First-principles data

[RPBE ΔSCF on r2SCAN+rVV10 geometries] bare Mo(110) surface, Ta atom (bonded to 5 F, and to Mo of the surface) of intact adsorbed TaF5, θ = 0.89 nm⁻² (remark: not checked against measurements; partly dissociated, with a bond stretched by over 18%; less sure for a transition metal in a compound): XPS chemical shift of Ta 4f7/2 vs. Ta bonded to 5 F in TaF5(g) (adsorbate-free surface work function added) = -6.24 eV
[DD-PBE0 on HSE06 geometries] monoclinic zirconium dioxide (P21/c, No. 14), palladium dopant on a zirconium site (Pd_Zr), charge +2, spin 1, about C1 symmetry, nucleus: O with 3 Zr at 2.17 to 2.25 Å, 2.61 Å from the atom with the most spin (remark: a lower, rearranged state exists): a_iso(¹⁷O) = -22.1 MHz, axial component of the ¹⁷O hyperfine tensor, (A∥ − A_iso)/2 = -60.2 MHz, electric quadrupole interaction constant eQV_zz/h of O-17 = -13.1 MHz, site spin magnetisation (Voronoi-cell integration) = 0.788 electrons
[PBEsol on r2SCAN geometries] Ge on Ta's site in amorphous Ni50Ta50, mean over sites (remark: not checked against measurements; a learned potential made the glass; only 2 sites gave a value; sites were chosen for an easy hop of the host's atom): E_bind to an adjacent Ta vacancy (> 0 for attraction) = 0.00 eV, energy barrier for hopping into an adjacent Ta vacancy = 0.36 eV
[transition-state theory on RPBE//r2SCAN+rVV10] a-SiO2 (1.4 free OH nm⁻²), etch step (*O)3Si(OH) + HF(g) → (*O)2SiF(OH) + *OH (HF breaking the Si-O back bond, with a neighbouring group of the surface as the proton's relay), surface Si with pre-reaction bonds to O of 1.62, 1.64, 1.64 and 1.66 Å, of which the 1.64 Å one breaks, lateral cell area 1.45 nm² (remark: r2SCAN+rVV10 missed its lab check on barriers; one patch of a glass that a learned potential made; one site of one small amorphous model; other bonds change too; the surface is metastable, as it has a lower form): log₁₀[k(25 °C)/s⁻¹] for reaction from the adsorbed complex = -16.3